First-principles data

P42/nmc tetragonal Hf₀.₅Zr₀.₅O₂, La on 6.25% of cation sites, compensating O vacancies on 1.56% of O sites, film constrained in plane to the (111) net of the polar phase, biaxially strained by -3%, own lowest-energy orientation, alloy modeled by one Hf₁₅Zr₁₅La₂O₆₃ SQS by r2SCAN+rVV10 (remark: the tetragonal cell is distorted, and is tetragonal only on average) => average QTAIM atomic charge of La 2.16 e, average QTAIM atomic charge of Hf 2.72 e, average QTAIM atomic charge of Zr 2.68 e, average QTAIM atomic charge of O -1.35 e